{"formula": "a free-standing (-101) film of 8 cation layers cut from monoclinic (P21/c) HfO2", "case": "with 1 HCl taken up on each face per 35 Å² cell", "xc": "r²SCAN+rVV10", "remark": "not checked against measurements", "layer-resolved ECoN averaged over both slab faces, cation layer 1 from the surface": 5.7, "layer-resolved ECoN averaged over both slab faces, cation layer 2 from the surface": 6.7, "layer-resolved ECoN averaged over both slab faces, cation layer 3 from the surface": 6.7, "layer-resolved ECoN averaged over both slab faces, cation layer 4 from the surface": 6.8}
{"formula": "vacuum-separated Hf0.5Zr0.5O2 (100) slab containing 6 cation layers and constructed from the monoclinic structure (space group P21/c)", "case": "Hf and Zr in alternate planes, with 1 HF taken up on each face per 27 Å² cell", "xc": "r²SCAN+rVV10", "remark": "not checked against measurements", "layer-resolved ECoN averaged over both slab faces, cation layer 1 from the surface": 5.7, "layer-resolved ECoN averaged over both slab faces, cation layer 2 from the surface": 6.7, "layer-resolved ECoN averaged over both slab faces, cation layer 3 from the surface": 6.8}